Simulation summary

ZrS3 in P21/m, sheet, 2 layers
functional: rev-vdW-DF2
IP: 6.13 eV